Simulation summary

RhGaS (Pmn21); DFT (PBEsol); calculated direct band gap 0.558 eV